{"formula": "AlMe2(OiPr) adsorbed on Si(100)-(2×1), with one H on each dimer atom", "case": "coverage 0.85 per nm², reacted: its O on 1 Si, its Al on 1 Si, inserted into a surface bond, and in the surface 1 Si-Si bond opened", "xc": "rev-vdW-DF2//r²SCAN+rVV10", "remark": "not checked against measurements; counts from the monomer, though the vapour can be largely dimers; other products may be lower", "reactive adsorption energy relative to the gas-phase molecule (negative = exothermic) [eV]": -0.91}
{"formula": "NF2 on the (101) face of low-cristobalite SiO2 bearing 4.9 single silanol groups per nm²", "case": "coverage 0.61 per nm², reacted: split into NOHF (with OH from the surface, unbound) and F (on Si), 1 F-N bond opened", "xc": "RPBE-D3//r²SCAN+rVV10", "remark": "the same calculation in r2SCAN+rVV10 missed its lab check; other products may be lower", "reactive adsorption energy relative to the gas-phase molecule (negative = exothermic) [eV]": -1.31}
{"formula": "Si(nPr)Cl3 adsorbed on hydroxylated monoclinic HfO2(-111), with 2.3 terminal OH and 2.3 bridging OH per nm²", "case": "coverage 0.76 per nm², reacted: split into SiC3H7Cl2 (on Hf and O) and Cl (on Hf), 1 Si-Cl bond opened", "xc": "RPBE-D3//r²SCAN+rVV10", "remark": "not checked against measurements; other products may be lower", "reactive adsorption energy relative to the gas-phase molecule (negative = exothermic) [eV]": -2.03}